With MACE-MPA-0+D3(BJ) (machine-learned potential), we obtain for ordered CdS₀.₁₂₅Se₀.₁₂₅Te₀.₇₅ (Pmm2) a bulk modulus of 42 GPa.
With PBE+D3(BJ), we obtain for a 2D sheet of Al<sub>2</sub>InGaTeSe<sub>3</sub> (No. 8) (4-layer slab) a mean distance to the nearest neighbour of 2.497 Å, a height between the outermost atoms of 29.95 Å and a mean spacing of the layers of 8.257 Å.
With SevenNet-l3i5 (machine-learned potential), we obtain for MnFeNi (P3m1) a lowest optical phonon at the zone centre (negative if imaginary) of 138.8 cm⁻¹.
With DFT (LDA), we obtain for the (110) face of TaNbC<sub>2</sub> (No. 123) (slab thickness = 6.7 Å) a work function of 3.65 eV.
Calculations on Zr<sub>3</sub>TiN<sub>4</sub> (No. 123) with DFT (LDA) yield a density of states within about 0.4 eV of the Fermi level of 0.379 states/eV per atom.
Calculations on the (110) face of MnFe (No. 123) (slab thickness = 3.4 Å) with DFT (LDA) (remark: doubtful) yield a work function of 4.28 eV.
With DFT-PBEsol, we obtain for In<sub>2</sub>Hf<sub>2</sub>O<sub>7</sub> (No. 12) a mean electron effective mass of 0.46 electron masses.
With DFT-PBEsol, we obtain for the (110) face of FePt<sub>2</sub>Ni (No. 47) (slab thickness = 4.3 Å) a density of states within about 0.2 eV of the Fermi level of 1.212 states/eV per atom, a spin polarisation near the Fermi level of -40.87 % and a largest spin moment on one atom of 3.142 μB.
With DFT-PBE, we obtain for MgZn<sub>3</sub>S<sub>3</sub>Se (No. 38) a mean distance from Mg to its 4 nearest neighbours of 2.458 Å.
With HSE06@PBE, we obtain for the (0001) face of quartz (silicon dioxide) (No. 154) (slab thickness = 7.4 Å) a computed band gap of 5.41 eV. Experimentally, bulk SiO2 (quartz, P3121) has a band gap of 9.0 eV (approximate).
Calculations on Cu<sub>Pt</sub> in BaPtSb (No. 187) (substituted fraction x = 1/8) with DFT-PBE yield a lattice constant a of 4.589 Å, a lattice constant c of 4.959 Å, a mean distance from the doped site to its 3 nearest neighbours of 2.588 Å and a change in volume per atom of -0.200 %.
With rev-vdW-DF2, we obtain for a 2D sheet of tungsten vanadium sulfide WVS₄ (Pmmn, no. 59) (1 ML) a cleavage energy of 0.42 J/m².
With DFT-PBEsol, we obtain for the (110) face of BeCoNiGe (No. 216) (slab thickness = 5.8 Å) a surface energy of 1.65 J/m².
Calculations on SbOBr (antimony oxybromide) (No. 129) with PBE+D3(BJ) yield a lattice constant a of 3.809 Å, a lattice constant c of 8.199 Å, a density of 6.076 g/cm³, a mean distance to the nearest neighbour of 2.545 Å and a mean distance from Sb to its 4 nearest neighbours of 2.264 Å.
With MACE-MPA-0 (machine-learned potential), we obtain for the (110) surface of W4Ag (I4/mmm) (6.8 Å film) a surface energy of 2.25 J/m².
Calculations on a neutral Se interstitial in BiSb3Se3Te3 (Cm) (30-atom cell, from the pure elements) with PBEsol+D3(BJ) (remark: doubtful: it includes the strain energy of another functional's geometry) yield a formation energy of 1.41 eV.
Calculations on a neutral Al-on-Ga antisite in InGaAl4P4As2 (C2) (48-atom cell, from the pure elements) with SevenNet-0+D3(BJ) (machine-learned potential) yield a formation energy of -0.30 eV.
Calculations on ZnInAlO<sub>4</sub> (No. 74) with SevenNet-l3i5 (machine-learned potential) yield a shear modulus (Hill average) of 72.05 GPa, a Young's modulus (Hill average) of 187.9 GPa, a Poisson's ratio (Hill average) of 0.304, a longitudinal speed of sound in a polycrystal of 6.769 km/s, a transverse speed of sound in a polycrystal of 3.592 km/s and an elastic Debye temperature of 529.2 K.
Calculations on GaAl<sub>3</sub>P<sub>4</sub> (No. 9) with DFT (r2SCAN) yield a mean distance from Ga to its 4 nearest neighbours of 2.369 Å.
Calculations on Br substituting for S (site 1 of 3) in NbMoS3Se (P3m1) (1 in 12) with r2SCAN+D3(BJ) yield a lattice constant a of 3.299 Å, a lattice constant c of 12.38 Å, a mean distance from the doped site to its 3 nearest neighbours of 2.621 Å and a change in volume per atom of 0.728 %.
With SevenNet-l3i5 (machine-learned potential), we obtain for a neutral Sb vacancy in Ga2AlAs2Sb (Imm2) (30-atom cell, from the pure elements) a formation energy of 2.27 eV.
Calculations on V<sub>H</sub><sup>×</sup> in PbFCl-type barium hydride chloride (calculated in a cell of 24 atoms) with optB88-vdW (remark: doubtful) yield a net spin moment of the cell of 0.000 μB and a largest spin moment on one atom of 0.000 μB.
Calculations on SnMgO2 (P21/m) with DFT-PBEsol yield a lattice constant a of 4.990 Å, a lattice constant b of 3.517 Å and a lattice constant c of 7.475 Å.
Calculations on PtGeSb<sub>2</sub>Te<sub>5</sub> (No. 156) with rev-vdW-DF2 yield a formation energy of -0.10 eV per atom.
With PET-MAD-S 1.6 (machine-learned potential), we obtain for Hf<sub>2</sub>Ta<sub>2</sub>WC<sub>5</sub> (No. 44) a bulk modulus of 258 GPa.
Calculations on the (010) face of In<sub>4</sub>GaAs<sub>5</sub> (No. 44) (slab thickness = 10.8 Å) with PBEsol+D3 yield an electron affinity of 4.23 eV.
With PBE+D3(BJ), we obtain for the (100) surface of Rb2S3 (Cmc21) (11.3 Å film) an ionization potential of 4.02 eV.
Calculations on In<sub>2</sub>Ga<sub>2</sub>AlN<sub>5</sub> (No. 44) with mBJ yield a computed widest gap near the Fermi level of 1.960 eV and a computed gap between filled and empty levels of 1.960 eV.
Calculations on MnFe<sub>2</sub> (No. 164) with MEAM (force field) (remark: without LO-TO splitting) yield a highest zone-center phonon frequency of 265 cm⁻¹.
Calculations on the (11-20) face of Al<sub>2</sub>NP (No. 156) (slab thickness = 6.9 Å) with DFT-PBEsol yield an ionization potential of 5.32 eV.
With optB86b-vdW, we obtain for AlVSe4 (P2/m) a density of states within about 0.2 eV of the Fermi level of 0.445 states/eV per atom, a spin polarisation near the Fermi level of 30.77 % and a largest spin moment on one atom of 0.321 μB.
With DFT (r2SCAN), we obtain for V<sub>Sn</sub><sup>×</sup> in PtSn<sub>4</sub> (No. 15) (calculated in a cell of 30 atoms) a density of states within about 0.4 eV of the Fermi level of 0.360 states/eV per atom.